AgInPCl (space group P3m1), (10-10) in-plane biaxial strain of +4.5%, no out-of-plane cell relaxation | PET-OMAD-S+D3(BJ) (machine-learned potential) | lowest optical phonon at the zone centre (negative if imaginary) 20.18 cm⁻¹
ThTi2O6 (space group C2/c), uniaxial [010] strain of +0.5% | DFT (PBEsol) | lowest optical phonon at the zone centre (negative if imaginary) 80.09 cm⁻¹ | mean electronic relative permittivity 5.772 | long-wavelength refractive index (mean over directions) 2.403
Ga2AlNAs2 (space group P3m1) | MACE-MPA-0 (machine-learned potential) | lowest optical phonon at the zone centre (negative if imaginary) 58.52 cm⁻¹
Cs2PbPBr (space group Cmmm) | DFT (LDA) | lowest optical phonon at the zone centre (negative if imaginary) 25.03 cm⁻¹
BaSrZr2O6 (space group Pmm2) | DFT (LDA) | lowest optical phonon at the zone centre (negative if imaginary) -105.3 cm⁻¹
LuNbO4 (space group P-4m2) | DFT (PBEsol) | lowest optical phonon at the zone centre (negative if imaginary) -175.2 cm⁻¹
MgZn (space group P-6m2), (0001) in-plane biaxial strain of +0.75% | DFT (LDA) | lowest optical phonon at the zone centre (negative if imaginary) 143.7 cm⁻¹
InAl2Sb3 (space group P3m1), uniaxial [1-100] strain of +1% | PET-OMAD-S (machine-learned potential) | lowest optical phonon at the zone centre (negative if imaginary) 36.53 cm⁻¹
AuAgCd2 (space group Fm-3m) | DFT (PBE) | lowest optical phonon at the zone centre (negative if imaginary) 74.77 cm⁻¹
Ga4PAs2Sb (space group Pm) | GFN1-xTB (tight binding) | lowest optical phonon at the zone centre (negative if imaginary) 30.38 cm⁻¹
alpha-SnO (space group P4/nmm), (001) in-plane biaxial strain of +0.5% | optB88-vdW | lowest optical phonon at the zone centre (negative if imaginary) 97.73 cm⁻¹
In2CN (space group P4/mmm) | PET-MAD-S 1.6 (machine-learned potential) | lowest optical phonon at the zone centre (negative if imaginary) 123.3 cm⁻¹